{"compound": "trigonal CGd2N2O2", "space_group": "P-3m1, trigonal", "method": "HSE06", "computed energy band gap [eV]": 4.99}